zircon-type HfSiO₄, manganese-for-hafnium substitution (MnHf), charge -2, spin 5/2, about D2d symmetry, nucleus: O with 1 Si at 1.63 Å and 2 Hf at 2.07 to 2.33 Å, 4.57 Å from the atom with the most spin, mean of 4 alike / r²SCAN on HSE06 geometries / quadrupole coupling eQVzz/h of ¹⁷O -2.67 MHz / net spin on the atom (in its Voronoi cell) 0.002 electrons
4H-SiC, chlorine-for-carbon substitution neighboring an interstitial fluorine atom (Cl_C–Fᵢ), on the quasi-cubic site of C, net spin 0 μB at charge +2 and 1 μB at charge +1 / DFT (r2SCAN) / mass-weighted displacement ΔQ between the charge states (+2/+1) 1.54 amu^½ Å / largest displacement of an atom between the charge states (+2/+1) 0.24 Å
gaseous Y(NH2)(OEt)2, name: amidodiethoxoyttrium / ωB97X-D3(BJ) / zero-point energy 4.459 eV
a bilayer of PtSSe (S-Pt-Se from the bottom) on SnS2 in AbC BcA stacking, sites lettered from the bottom, anions in capitals, strained to a common lattice / rev-vdW-DF2 with spin-orbit coupling (remark: not checked against measurements) / valence band maximum relative to the vacuum above (at 0.34 of the way from Γ to K) -5.491 eV / share of the valence band maximum on layer 1 from the bottom 13 % / share of the valence band maximum on layer 2 from the bottom 87 % / conduction band minimum relative to the vacuum above (at M) -4.762 eV / share of the conduction band minimum on layer 1 from the bottom 97 % / share of the conduction band minimum on layer 2 from the bottom 3 %
bare (111)-oriented rhodium surface, ordered monolayer of the phosphonic acid C11H25O4P (R-PO(OH)2 → RPO3H* + ½ H2, R = 11-hydroxyundecyl), 3.22 molecules per nm², 1 per cell / rev-vdW-DF2 / number of gauche bonds in the tails 0 per cell / mean number of bonds to the surface 2 per molecule / mean bond length from the molecule's O to the surface's Rh 2.12 Å
monoclinic ZrO₂ [P2₁/c, #14], hafnium-for-zirconium substitution neighboring an interstitial fluorine atom (Hf_Zr–Fᵢ), charge -1 / DFT (r2SCAN) / Bader charge of O (mean over 2 atoms 1.5 Å from the defect's centre) -1.29 e / Bader charge of Zr (one atom 2.4 Å from the defect's centre) 2.67 e / Bader charge of O (one atom 2.5 Å from the defect's centre, the lower in value of 2 sorts there) -1.36 e / Bader charge of O (one atom 2.5 Å from the defect's centre, the higher in value of 2 sorts there) -1.30 e / Bader charge of Zr (one atom 2.6 Å from the defect's centre) 2.68 e / Bader charge of O (one atom 2.8 Å from the defect's centre) -1.34 e
Si0.5Ge0.5(100), with OH on each dimer's Si and H on its Ge, on alternate sides of the row, Cl atom (in Cl3Ti; bonded to Ti; accepting an H bond from O; one of 3 alike) of the adsorbed product of the step O-H* + TiCl4 → O-TiCl3* + HCl, coverage 0.82 per nm² / r²SCAN ΔSCF on r²SCAN+rVV10 geometries (remark: not checked against measurements; one random arrangement of the alloy; the product may have lower forms) / initial-state part of the Cl 2p3/2 shift (relative to Cl bonded to Ti in gaseous TiCl4) -0.65 eV
perovskite SrTiO₃:Ba,Hf (4 Ba_Sr + 4 Hf_Ti per 8 f.u.), one quasi-random cell, stress-free, space group Cc / DFT (LDA) (remark: not checked against measurements) / computed band gap 2.62 eV
pristine GaN(101̄0), N atom (in C4H13N2Si; bonded to 2 C and Si) of reacted SiH(NMe2)3 (split into C4H13N2Si (on Ga and N) and C2H6N (on Ga)), coverage 1.01 per nm² / HSE06 ΔSCF on r²SCAN+rVV10 geometries (remark: its lab check passed, but had no case like this; other products may be lower) / core-level N 1s binding energy (from the vacuum level of the adsorbate-free surface, calibrated to one measured line) 403.68 eV / core-level N 1s binding-energy shift (relative to the substrate's own line) 1.89 eV
gas-phase protolysis Pt(CH2CHCH2)2 + CH3C(O)OH → Pt(CH2CHCH2)(CH3C(O)O) + CH3CHCH2 / transition-state theory with Eckart tunneling on ωB97M-V//ωB97X-D3(BJ) (remark: this method missed its lab check on rates; part of the path wasn't followed, so the barrier may be higher) / log10 of the reaction probability per collision (100 °C, high-pressure limit) -12.9 / log10 of the reaction probability per collision (200 °C, high-pressure limit) -11.4 / log10 of the reaction probability per collision (300 °C, high-pressure limit) -10.4 / log10 of the reaction probability per collision (400 °C, high-pressure limit) -9.7
low-density a-InGaZnO₄ model with ρ = 5.24 g·cm⁻³, O atom (bonded to 1 In, 1 Ga and 2 Zn; 3.11 Å from the defect) at an O vacancy holding one H (charge -1; as H on metal; the missing O was bonded to 2 In and 1 Zn; nearest metals In at 1.5 Å, In at 1.8 Å, Zn at 2.1 Å, Ga at 3.3 Å and Zn at 3.5 Å) / LAK on r²SCAN geometries (remark: such values missed their lab check; a learned potential made the glass; it may ionize in a larger cell; metals trap two of the electrons, and in HSE06 such forms are almost never as stable as charge +1) / quadrupole coupling C_Q of ¹⁷O 1.56 MHz
ZnO (hexagonal, P63mc) with 2.78% V occupancy on the Zn site (1.2×10²¹ cm⁻³), periodic array of neutral dopants, at the undoped r2SCAN lattice, no spin-orbit coupling / HSE06 on r²SCAN geometries (remark: not checked against measurements) / Fermi level above the conduction band edge (undoped host with as many electrons in jellium) 1.214 eV
CHCHC(CC)CC adsorbed on RuAl(110) exposing both Al and Ru atoms / RPBE//rev-vdW-DF2 (remark: the same calculation in rev-vdW-DF2 missed its lab check) / formation energy (against CH4(g) and H2(g)) 11.77 eV
MoO2(acac)2 adsorbed on Mo(110) precovered with 4.6 NH per nm², 1.75 nm² cell, acac: acetylacetonate / RPBE//rev-vdW-DF2 (remark: the same calculation in rev-vdW-DF2 missed its lab check on clean surfaces; an adsorbed state may be short-lived) / change in adsorption energy from the clean surface (positive if weaker) 0.81 eV
the first transition state in the aqueous cleavage of the Si-O bond of Si-OH at a corner of the cage Si4O6, whose other corners bear H (a cluster model of SiO2) by water, 3 further explicit waters, in pure water, associative path; at this point: Si-O forms / ωB97M-V/SMD//B3LYP-D4 / Si-O Wiberg bond order (bond to the leaving group) 0.81 / intrinsic atomic orbital charge on the central Si 1.89 e / intrinsic atomic orbital charge on the leaving O -0.88 e / Si-O Wiberg bond order (forming bond) 0.20
octafluorocyclobutane adsorbed on hydroxylated β-Ga2O3(010), with 5.8 terminal OH and 5.8 bridging OH per nm², coverage 0.73 per nm², intact / RPBE-D3//r²SCAN+rVV10 (remark: not checked against measurements) / adsorption energy (negative if bound) -0.27 eV